Simulation summary

CCSD(T)//ωB97X-D3(BJ) predicts that the gas-phase dissociative ionization e⁻ + GeF4(NH3) → GeF3(NH3) + F⁺ + 2 e⁻ (remark: not checked against measurements) has a 0 K thermochemical threshold energy of 22.85 eV.

ωB97M-V//ωB97X-D3(BJ) predicts that the gas-phase ion-pair formation e⁻ + Pt(CO)3(CNMe) → Pt(CO)3⁺ + CNMe⁻ (as loosely held pieces) + e⁻ (CNMe: methyl isocyanide) (remark: not checked against measurements; far from the other functionals) has a 0 K thermochemical threshold energy of 9.41 eV.

PBE0-D3(BJ)//ωB97X-D3(BJ) gives the gas-phase dissociative ionization e⁻ + CoCp(C2Me2)(CO) → CoCp(C2Me2)⁺ + CO + 2 e⁻ (C2Me2: 2-butyne) (remark: not checked against measurements; the double hybrid and the other functionals disagree) a 0 K thermochemical threshold energy of 7.32 eV.

PBE0-D3(BJ)//ωB97X-D3(BJ) gives the gas-phase ion-pair formation e⁻ + Ti(NH2)(NMe2) → Ti(NH2)⁻ + NMe2⁺ (rearranged) + e⁻ (remark: not checked against measurements; a structure keeps a stray imaginary mode) a 0 K thermochemical threshold energy of 8.77 eV.

CCSD(T)//ωB97X-D3(BJ) gives the gas-phase dissociative ionization e⁻ + Si(NMe2)2(OMe) → Si(NMe2)2⁺ + OCH3 + 2 e⁻ (remark: not checked against measurements) a 0 K thermochemical threshold energy of 10.45 eV.

PBE0-D3(BJ)//ωB97X-D3(BJ) gives the gas-phase ion-pair formation e⁻ + TeH(OtBu) → TeH⁻ + OtBu⁺ (rearranged) + e⁻ (remark: not checked against measurements) a 0 K thermochemical threshold energy of 5.90 eV.

CCSD(T)//ωB97X-D3(BJ) predicts that the gas-phase ion-pair formation e⁻ + RhCp(PH3) → Rh(PH3)⁺ + Cp⁻ + e⁻ (remark: not checked against measurements; a ground state's spin is unsure) has a 0 K thermochemical threshold energy of 8.23 eV.

CCSD(T)//ωB97X-D3(BJ) gives the gas-phase dissociative ionization e⁻ + WO2Et2 → W(O)Et2 + O⁺ + 2 e⁻ (remark: not checked against measurements; a ground state's spin is unsure) a 0 K thermochemical threshold energy of 21.16 eV.

CCSD(T)//ωB97X-D3(BJ) predicts that the gas-phase dissociative ionization e⁻ + CrCp(OH) → Cr(OH) + Cp⁺ + 2 e⁻ (remark: not checked against measurements) has a 0 K thermochemical threshold energy of 11.96 eV.

CCSD(T)//ωB97X-D3(BJ) gives the gas-phase dissociative electron attachment e⁻ + Zr(NH2)3(NMe2) → Zr(NH2)2(NMe2)⁻ + NH2 (remark: not checked against measurements) a 0 K thermochemical threshold energy of 3.93 eV.

CCSD(T)//ωB97X-D3(BJ) predicts that the gas-phase dissociative electron attachment e⁻ + Mo(MeCp)(CO) → Mo(CO) + MeCp⁻ (remark: not checked against measurements; some of this molecule's thresholds have a large triples correction; a ground state's spin is unsure) has a 0 K thermochemical threshold energy of 2.67 eV.

CCSD(T)//ωB97X-D3(BJ) predicts that the reaction PtF5(g) + e⁻ → PtF4⁺(g) + F(g) + 2e⁻ (remark: not checked against measurements) has a 0 K thermochemical threshold energy of 14.01 eV.

B2GP-PLYP-D3(BJ)//ωB97X-D3(BJ) predicts that the gas-phase ion-pair formation e⁻ + Hf(OMe)4(thf) → Hf(OMe)3(thf)⁺ + OCH3⁻ + e⁻ (thf: tetrahydrofuran) (remark: not checked against measurements) has a 0 K thermochemical threshold energy of 7.44 eV.

B2GP-PLYP-D3(BJ)//ωB97X-D3(BJ) predicts that electron-impact ionization of gaseous WCl₅(thf) releasing the atomic ion Cl⁺ and leaving neutral WCl₄(thf), with 2 outgoing electrons (thf: tetrahydrofuran) (remark: not checked against measurements) has a 0 K thermochemical threshold energy of 15.81 eV.

CCSD(T)//ωB97X-D3(BJ) predicts that the gas-phase dissociative ionization e⁻ + SiCl2(NHtBu) → SiCl(NHtBu) + Cl⁺ + 2 e⁻ (remark: not checked against measurements) has a 0 K thermochemical threshold energy of 15.52 eV.

PBE0-D3(BJ)//ωB97X-D3(BJ) predicts that dissociative ionization of isolated PtF(2,4-pentanedionate) by electron impact, forming PtF plus a rearranged 2,4-pentanedionate cation and 2 electrons (acac: acetylacetonato) (remark: not checked against measurements) has a 0 K thermochemical threshold energy of 12.20 eV.